Calculated properties

Within r²SCAN, BaAgP (space group No. 194) is found to have a ΔHf of -0.9 eV/atom.